crystal & symmetry & system & functional & remark & result \\
\hline
tetragonal ReSiTa$_{2}$ & P4$_{2}$/nbc, No. 133 & (101) surface plane & r2SCAN & - & γ$_{surf}$ 2.66 J m⁻² \\
tetragonal Ba$_{4}$CoFeN$_{4}$ & P4/mmm, No. 123 & - & r2SCAN & - & mean atomic volume 21.9 Å³/atom \\
monoclinic FNbO$_{3}$Sn & Cc, No. 9 & - & G₀W₀@r2SCAN & - & calculated smallest vertical QP gap minus fundamental QP gap (G₀W₀ without e–h interaction) 0.00 eV \\
tetragonal CuNiSc$_{2}$ & P4/mmm, No. 123 & - & r2SCAN & - & G-modulus 41 GPa; elastic modulus 110 GPa \\
monoclinic Ga$_{2}$HfN$_{5}$Ta & Cm, No. 8 & - & r2SCAN & - & crystallographic density D$_{x}$ 8.45 g/cm^3; energy above the lowest-energy combination of other phases 107 meV per atom; atomisation energy per atom 5.93 eV atom⁻¹ \\
orthorhombic CdCs$_{4}$SrTe$_{4}$ & I222, No. 23 & - & r2SCAN+rVV10 & - & enthalpy of formation -1.28 eV atom⁻¹ \\
rhombohedral Cs$_{7}$SbSe$_{12}$Sn$_{7}$ & R3, No. 146 & (2-1-13) surface plane & r2SCAN+rVV10 & perhaps lowered by a distortion & γ$_{surf}$ 0.23 J m⁻² \\
Cu2CoGeS4 & I-42m & - & HSE06 & - & calculated minimum direct energy gap 1.92 eV; calculated band gap in the presence of spin-orbit coupling 1.88 eV \\
monoclinic O$_{7}$Sn$_{2}$W & P2$_{1}$/c, No. 14 & - & r2SCAN+rVV10 & - & magnetic moment per atom 0.00 μB per atom \\
tetragonal Si$_{2}$W$_{5}$ & I4/mmm, No. 139 & - & r2SCAN & - & crystallographic density D$_{x}$ 15.61 g/cm^3; energy above the lowest-energy combination of other phases 2 meV per atom; atomisation energy per atom 7.16 eV atom⁻¹; DOS at E$_{F}$ 0.31 per eV per atom \\
triclinic Be$_{3}$(BO$_{3}$)(CO$_{3}$)(OH) & P1, No. 1 & - & a learned potential, at 300 K with vibrations, on a structure that the potential relaxed and DFT didn't & - & vibrationally corrected equilibrium volume at 300 K (machine learning interatomic potential) 8.90 Å³/atom \\
trigonal GaMn$_{6}$Nb$_{2}$ZnZr$_{2}$ & P-3m1, No. 164 & double counting: fixed, bands: r2scan, kelvin: 600 & r2SCAN+DMFT at 600 K with a fixed double counting & - & share of the density of states projected onto magnetic ions at the poorer gap edge in dynamical mean-field theory (0 if there is no gap or a wide band sets it) 0.00 % \\
orthorhombic NbSb$_{2}$Th$_{2}$Ti & Immm, No. 71 & - & r2SCAN & - & crystallographic density D$_{x}$ 9.26 g/cm^3; atomisation energy per atom 5.32 eV atom⁻¹; DOS at E$_{F}$ 0.646 per eV per atom \\
ullmannite-type IrSbSe & P213 & - & r2SCAN+rVV10 & - & enthalpy of formation -0.55 eV atom⁻¹ \\
triclinic HfO$_{5}$Y$_{2}$ & P-1, No. 2 & - & r2SCAN & - & mean atomic volume 13.9 Å³/atom \\
orthorhombic AuMg$_{2}$Zr & Pmc2$_{1}$, No. 26 & - & r2SCAN & - & magnetic moment per atom 0.00 μB per atom \\